DFT results

Sc₃CuZnCd₂Si₂ (Amm2, No. 38)
functional: DFT-r2SCAN
mean distance from Cd to its 12 nearest neighbours: 2.943 Å

MnAu6Cd2 (C2/m)
functional: DFT-PBEsol
remark: not the ground state
mean distance from Cd to its 12 nearest neighbours: 2.926 Å

Mo₈AlCdGe₂C₄ (Imm2, No. 44)
functional: DFT-r2SCAN
mean distance from Cd to its 12 nearest neighbours: 3.008 Å

ordered HfPtZn₀.₂₅Cd₀.₇₅ (P1̄, No. 2)
functional: DFT-r2SCAN
mean distance from Cd to its 12 nearest neighbours: 2.984 Å

ordered Mg₀.₅Cd₀.₅Pt₂Ga (Cmmm, No. 65)
functional: DFT-r2SCAN
mean distance from Cd to its 12 nearest neighbours: 2.811 Å

ordered HfPtZn₀.₇₅Cd₀.₂₅ (P1̄, No. 2)
functional: DFT-r2SCAN
mean distance from Cd to its 12 nearest neighbours: 2.947 Å